Computed values

| Formula | Space group | Case | Method | Remark | Result |
|---|---|---|---|---|---|
| AuIn(10-10) surface | #194 | d_slab = 3.7 Å | r2SCAN+SOC | doubtful | D(E) averaged from about 0.2 eV below to about 0.2 eV above EF 0.437 states/eV per atom |
| Mn5Ni | P-62m | (10-10) surface, 3.7 Å film | HSE06 | - | D(E) averaged from about 0.2 eV below to about 0.2 eV above EF 0.510 states/eV per atom |
| RhPtNi2 | P4mm | (110) surface, 7.5 Å film | PBEsol | - | D(E) averaged from about 0.2 eV below to about 0.2 eV above EF 1.808 states/eV per atom; spin polarisation of the electronic states near the Fermi level -30.21 %; maximum site-projected spin moment 0.754 Bohr magnetons |
| PrCo₂B₂ | #139 | - | MGGAC | - | D(E) averaged from about 0.2 eV below to about 0.2 eV above EF 0.909 states/eV per atom; spin polarisation of the electronic states near the Fermi level 62.00 %; maximum site-projected spin moment 2.030 Bohr magnetons |
| BaAuSn₃(100) surface | #107 | d_slab = 7.5 Å | LDA | doubtful | D(E) averaged from about 0.2 eV below to about 0.2 eV above EF 0.540 states/eV per atom |
| Zr₃Ni₂Si₄(010) surface | #12 | d_slab = 7.8 Å | LDA | - | D(E) averaged from about 0.2 eV below to about 0.2 eV above EF 0.517 states/eV per atom |
| BaSrPtSi(11-20) surface | #160 | d_slab = 4.3 Å | r2SCAN | - | D(E) averaged from about 0.2 eV below to about 0.2 eV above EF 0.874 states/eV per atom |
| TiGe₂ | - | slab model of the (0001) surface, ~11 Å thick | HSE12s | - | D(E) averaged from about 0.2 eV below to about 0.2 eV above EF 0.439 states/eV per atom |
| Cr₂Ta₂C₃(110) surface | #12 | d_slab = 8.6 Å | HISS | - | D(E) averaged from about 0.2 eV below to about 0.2 eV above EF 0.313 states/eV per atom |
| TiRu₃Al₂ | - | slab model of the (010) surface, ~13 Å thick ({110} of the parent cubic lattice) | HSE03 | - | D(E) averaged from about 0.2 eV below to about 0.2 eV above EF 0.541 states/eV per atom |
| Cu2In | Cmcm | (001) surface, 4.3 Å film | r2SCAN+D4 | doubtful | D(E) averaged from about 0.2 eV below to about 0.2 eV above EF 0.452 states/eV per atom |
| MgZn2Al2 | I4/mmm | (100) surface, 7.7 Å film | r2SCAN | doubtful | D(E) averaged from about 0.2 eV below to about 0.2 eV above EF 0.369 states/eV per atom |
| Ca4AuZn | P4/mmm | (110) surface, 10.3 Å film | HSE06 | doubtful | D(E) averaged from about 0.2 eV below to about 0.2 eV above EF 0.775 states/eV per atom |
| Cd₂HgO₃(10-10) surface | #166 | d_slab = 3.9 Å | r2SCAN+D4 | - | D(E) averaged from about 0.2 eV below to about 0.2 eV above EF 0.331 states/eV per atom |
| Au2InSn | - | (11-20) film, about 8 Å thick (on the ordered crystal's own axes), with Bi for the outermost In | PBEsol | - | D(E) averaged from about 0.2 eV below to about 0.2 eV above EF 0.432 states/eV per atom |
| Hf₂RuSi₂ | #127 | - | r2SCAN | - | D(E) averaged from about 0.2 eV below to about 0.2 eV above EF 0.320 states/eV per atom |
| Au₈Sn(001) surface | #139 | d_slab = 6.1 Å | HSE12 | - | D(E) averaged from about 0.2 eV below to about 0.2 eV above EF 0.228 states/eV per atom |
| MgPt3 | Pm-3m | (111) surface, 4.5 Å film | PBEsol | doubtful | D(E) averaged from about 0.2 eV below to about 0.2 eV above EF 0.962 states/eV per atom |
| Ti5In | Amm2 | (010) surface, 7.3 Å film | r2SCAN | - | D(E) averaged from about 0.2 eV below to about 0.2 eV above EF 1.334 states/eV per atom |
| HfVS2Se2 | C2/m | - | rVV10 | - | D(E) averaged from about 0.2 eV below to about 0.2 eV above EF 0.469 states/eV per atom; spin polarisation of the electronic states near the Fermi level 83.40 %; GH 23.83 GPa; VRH Young's modulus 59.63 GPa; maximum site-projected spin moment 1.143 Bohr magnetons; Poisson's ratio νH in the Hill approximation 0.251 |
| Ta₂Pt₃S₂Se₈ | #12 | 2D sheet, 2-layer slab | r2SCAN+D3(BJ)-ATM | - | D(E) averaged from about 0.2 eV below to about 0.2 eV above EF 0.239 states/eV per atom |
| Hf3NbAl2C2 | P3m1 | (11-20) surface, 6.4 Å film | HSE06 | - | D(E) averaged from about 0.2 eV below to about 0.2 eV above EF 0.396 states/eV per atom |
| 1T-Ta₂CS₂ | - | 2D sheet, layer number N = 1 | HSE12 | - | D(E) averaged from about 0.2 eV below to about 0.2 eV above EF 0.191 states/eV per atom |
| Y₄ZnGa₃(100) surface | #44 | d_slab = 7.9 Å | HSE06 | - | D(E) averaged from about 0.2 eV below to about 0.2 eV above EF 0.494 states/eV per atom |